DFT results

According to r2SCAN+rVV10, the (201) surface of monoclinic HfSe2S (P21/m, No. 11) (remark: perhaps lowered by a distortion) has a surface energy γ of 0.37 J/m2.
According to r2SCAN, the (10-17) surface of rhombohedral Be4ScC2N (R3m, No. 160) has a surface energy γ of 1.77 J/m2.
At the r2SCAN level, the (001) surface of triclinic RhAg2CO2F6 (P-1, No. 2) shows a surface energy γ of 0.06 J/m2.
At the r2SCAN+rVV10 level, the (010) surface of FeNbTe2 (Pmna) shows a surface energy γ of 0.20 J/m2.
At the r2SCAN level, the (210) surface of Au2Ga3Al (C2221) shows a surface energy γ of 0.94 J/m2.
According to r2SCAN, the (100) surface of orthorhombic P3N5 (Pna21, No. 33) (remark: may be polar) has a surface energy γ of 1.37 J/m2.
According to r2SCAN, the (20-23) surface of ScZn2 (P63/mmc) has a surface energy γ of 1.51 J/m2.
At the r2SCAN level, the (01-15) surface of La3Rh2Sb3 (R-3m) shows a surface energy γ of 0.68 J/m2.